Computed values

Ac$_2$O$_3$ (space group P$\bar{3}$m1) by r2SCAN meta-GGA -> net magnetization 0.0 μB/atom
KBaPt (space group Cmcm) by DFT (PBE) -> net magnetization 0.0 μB/atom
ScInS$_2$ (space group P6$_3$/mmc) by r2SCAN+rVV10 -> net magnetization 0.0 μB/atom
PrHoAl$_4$ (space group P6/mmm) by r2SCAN meta-GGA (remark: 4f moments left out) -> net magnetization 0.0 μB/atom [measured: Ho0.5Pr0.5Al2 (alloy): saturation moment per atom = 1.13 μB (4.2 K)]
PaPt2Sn (space group Fm-3m) by r2SCAN meta-GGA (remark: the magnetic order is undecided) -> net magnetization 0.1 μB/atom
GdB3O6 (space group C2/c) by r2SCAN meta-GGA (remark: the magnetic order is undecided) -> net magnetization 0.7 μB/atom
LaCoGaGe$_2$ (space group I4mm) by r2SCAN meta-GGA -> net magnetization 0.0 μB/atom
UCoBi2 (space group P4/nmm) by r2SCAN meta-GGA (remark: the magnetic order is undecided) -> net magnetization 0.0 μB/atom